{"compound": "Ca2Ga3", "space_group": "Fdd2", "system": "N interstitial defect", "method": "DFT-r2SCAN", "N binding energy (one added atom) [eV]": 0.44, "relaxation volume Ω_rel of an interstitial nitrogen atom [Å3]": 5.4, "change in total magnetic moment of the cell on adding one N atom [μB]": 0.00}
{"compound": "C40 NbSi2", "space_group": "P6222", "system": "N interstitial defect", "method": "DFT-r2SCAN", "N binding energy (one added atom) [eV]": -1.37, "relaxation volume Ω_rel of an interstitial nitrogen atom [Å3]": 8.9, "change in total magnetic moment of the cell on adding one N atom [μB]": 0.00}
{"compound": "hcp Ni", "space_group": "P63/mmc", "system": "N interstitial defect", "method": "DFT-r2SCAN", "N binding energy (one added atom) [eV]": -0.50, "relaxation volume Ω_rel of an interstitial nitrogen atom [Å3]": 7.4, "change in total magnetic moment of the cell on adding one N atom [μB]": -2}
{"compound": "Hg2SnSiP4", "space_group": "I-4", "system": "N interstitial defect", "method": "DFT-r2SCAN", "remark": "with the framework broken", "N binding energy (one added atom) [eV]": -1.12}
{"compound": "NdRuGe", "space_group": "P4/nmm", "system": "N interstitial defect", "method": "DFT-r2SCAN", "remark": "4f moments left out", "N binding energy (one added atom) [eV]": 0.87, "relaxation volume Ω_rel of an interstitial nitrogen atom [Å3]": 10.9, "change in total magnetic moment of the cell on adding one N atom [μB]": 0.00}
{"compound": "Zr3Al3C", "space_group": "Fd-3m", "system": "N interstitial defect", "method": "DFT-r2SCAN", "N binding energy (one added atom) [eV]": 3.32, "relaxation volume Ω_rel of an interstitial nitrogen atom [Å3]": 0.7, "change in total magnetic moment of the cell on adding one N atom [μB]": 0.00}
{"compound": "V5C2", "space_group": "C2/c", "system": "N interstitial defect", "method": "DFT-r2SCAN", "N binding energy (one added atom) [eV]": 2.70, "relaxation volume Ω_rel of an interstitial nitrogen atom [Å3]": 4.1, "change in total magnetic moment of the cell on adding one N atom [μB]": 0.00}
{"compound": "Nd2ZnSi3", "space_group": "Imm2", "system": "interstitial N", "method": "DFT-r2SCAN", "remark": "4f moments left out", "N binding energy (one added atom) [eV]": -0.20, "relaxation volume Ω_rel of an interstitial nitrogen atom [Å3]": 7.2, "change in total magnetic moment of the cell on adding one N atom [μB]": 0.00}
{"compound": "Sc3In2Te6", "space_group": "C2/m", "system": "N interstitial defect", "method": "r²SCAN+rVV10", "N binding energy (one added atom) [eV]": -0.39, "relaxation volume Ω_rel of an interstitial nitrogen atom [Å3]": -5.4, "change in total magnetic moment of the cell on adding one N atom [μB]": 0.00}
{"compound": "YB4", "space_group": "P4/mbm", "system": "N interstitial defect", "method": "DFT-r2SCAN", "N binding energy (one added atom) [eV]": -0.77, "relaxation volume Ω_rel of an interstitial nitrogen atom [Å3]": 8.5, "change in total magnetic moment of the cell on adding one N atom [μB]": 0.00}
{"compound": "V3GaC2", "space_group": "P63/mmc", "system": "N interstitial defect", "method": "DFT-r2SCAN", "N binding energy (one added atom) [eV]": -0.56, "relaxation volume Ω_rel of an interstitial nitrogen atom [Å3]": 5.7, "change in total magnetic moment of the cell on adding one N atom [μB]": 0.00}
{"compound": "weberite-type La3TaO7", "space_group": "Cmcm", "system": "N interstitial defect", "method": "DFT-r2SCAN", "N binding energy (one added atom) [eV]": -3.35, "relaxation volume Ω_rel of an interstitial nitrogen atom [Å3]": 11.7, "change in total magnetic moment of the cell on adding one N atom [μB]": 1}
{"compound": "HfZr5C4", "space_group": "C2/m", "system": "N interstitial defect", "method": "DFT-r2SCAN", "N binding energy (one added atom) [eV]": 4.69, "relaxation volume Ω_rel of an interstitial nitrogen atom [Å3]": -1.7, "change in total magnetic moment of the cell on adding one N atom [μB]": 0.00}
{"compound": "Pd16B3", "space_group": "C2/c", "system": "N interstitial defect", "method": "DFT (LDA)", "N binding energy (one added atom) [eV]": -1.49, "relaxation volume Ω_rel of an interstitial nitrogen atom [Å3]": 10.7, "change in total magnetic moment of the cell on adding one N atom [μB]": 0.00}
{"compound": "SrNb8O14", "space_group": "Pbam", "system": "interstitial N", "method": "DFT-r2SCAN", "remark": "may include the filling of a band", "N binding energy (one added atom) [eV]": -0.43}
{"compound": "Ni2N", "space_group": "P4/mmm", "system": "interstitial N", "method": "DFT-r2SCAN", "N binding energy (one added atom) [eV]": -1.84, "relaxation volume Ω_rel of an interstitial nitrogen atom [Å3]": 5.4, "change in total magnetic moment of the cell on adding one N atom [μB]": 0.00}
{"compound": "IrGe4", "space_group": "P3121", "system": "interstitial N", "method": "DFT-r2SCAN", "N binding energy (one added atom) [eV]": -0.73, "relaxation volume Ω_rel of an interstitial nitrogen atom [Å3]": 7.3, "change in total magnetic moment of the cell on adding one N atom [μB]": 0.00}
{"compound": "Li5Sr2Pd5", "space_group": "Pmmm", "system": "interstitial N", "method": "DFT-r2SCAN", "N binding energy (one added atom) [eV]": 0.47, "relaxation volume Ω_rel of an interstitial nitrogen atom [Å3]": 7.1, "change in total magnetic moment of the cell on adding one N atom [μB]": 0.00}
{"compound": "Mg2Cd2TeSe3", "space_group": "C2", "system": "interstitial N", "method": "r²SCAN+rVV10", "N binding energy (one added atom) [eV]": -2.86, "relaxation volume Ω_rel of an interstitial nitrogen atom [Å3]": 9.3, "change in total magnetic moment of the cell on adding one N atom [μB]": 1}
{"compound": "MnNi5", "space_group": "Cmmm", "system": "N interstitial defect", "method": "DFT-r2SCAN", "N binding energy (one added atom) [eV]": -0.73, "relaxation volume Ω_rel of an interstitial nitrogen atom [Å3]": 8.7, "change in total magnetic moment of the cell on adding one N atom [μB]": -0.89}
{"compound": "Hf8C2O", "space_group": "C2/m", "system": "N interstitial defect", "method": "DFT-r2SCAN", "N binding energy (one added atom) [eV]": 3.66, "relaxation volume Ω_rel of an interstitial nitrogen atom [Å3]": 2.7, "change in total magnetic moment of the cell on adding one N atom [μB]": 0.00}
{"compound": "TaCuGa", "space_group": "Cmcm", "system": "N interstitial defect", "method": "DFT-r2SCAN", "N binding energy (one added atom) [eV]": -0.35, "relaxation volume Ω_rel of an interstitial nitrogen atom [Å3]": 9.5, "change in total magnetic moment of the cell on adding one N atom [μB]": 0.00}
{"compound": "TaW", "space_group": "Cmmm", "system": "N interstitial defect", "method": "revTPSS", "N binding energy (one added atom) [eV]": 1.07, "relaxation volume Ω_rel of an interstitial nitrogen atom [Å3]": 8.0, "change in total magnetic moment of the cell on adding one N atom [μB]": 0.00}
{"compound": "NbNi2Al5", "space_group": "I4/mmm", "system": "N interstitial defect", "method": "DFT-r2SCAN", "N binding energy (one added atom) [eV]": 0.06, "relaxation volume Ω_rel of an interstitial nitrogen atom [Å3]": 4.4, "change in total magnetic moment of the cell on adding one N atom [μB]": 0.00}
{"compound": "Zr5N6", "space_group": "C2/m", "system": "interstitial N", "method": "DFT-r2SCAN", "N binding energy (one added atom) [eV]": -2.33, "relaxation volume Ω_rel of an interstitial nitrogen atom [Å3]": 6.7, "change in total magnetic moment of the cell on adding one N atom [μB]": 0.00}
{"compound": "Ti3NiAl2C", "space_group": "Fd-3m", "system": "N interstitial defect", "method": "DFT-r2SCAN", "N binding energy (one added atom) [eV]": 3.26, "relaxation volume Ω_rel of an interstitial nitrogen atom [Å3]": 1.3, "change in total magnetic moment of the cell on adding one N atom [μB]": 0.00}
{"compound": "AgSn2Sb3", "space_group": "Cc", "system": "N interstitial defect", "method": "r²SCAN+rVV10", "remark": "with the framework broken", "N binding energy (one added atom) [eV]": -1.92}
{"compound": "Zr6As2O", "space_group": "C2/m", "system": "N interstitial defect", "method": "DFT-PBEsol", "N binding energy (one added atom) [eV]": 4.19, "relaxation volume Ω_rel of an interstitial nitrogen atom [Å3]": 0.8, "change in total magnetic moment of the cell on adding one N atom [μB]": 0.00}
{"compound": "orthorhombic Co2Si", "system": "N interstitial defect", "method": "DFT-r2SCAN", "N binding energy (one added atom) [eV]": -1.25, "relaxation volume Ω_rel of an interstitial nitrogen atom [Å3]": 8.7, "change in total magnetic moment of the cell on adding one N atom [μB]": 0.64}
{"compound": "BaMg3Ga2", "space_group": "C2/m", "system": "N interstitial defect", "method": "DFT-r2SCAN", "N binding energy (one added atom) [eV]": 0.70, "relaxation volume Ω_rel of an interstitial nitrogen atom [Å3]": 1.9, "change in total magnetic moment of the cell on adding one N atom [μB]": 0.00}
{"compound": "NiCu3", "space_group": "Pm-3m", "system": "interstitial N", "method": "DFT-r2SCAN", "N binding energy (one added atom) [eV]": -0.82, "relaxation volume Ω_rel of an interstitial nitrogen atom [Å3]": 9.2, "change in total magnetic moment of the cell on adding one N atom [μB]": 0.00}
{"compound": "monoclinic Co4Al13", "space_group": "C2/m", "system": "N interstitial defect", "method": "DFT-r2SCAN", "N binding energy (one added atom) [eV]": 0.51, "relaxation volume Ω_rel of an interstitial nitrogen atom [Å3]": 4.0, "change in total magnetic moment of the cell on adding one N atom [μB]": 0.00}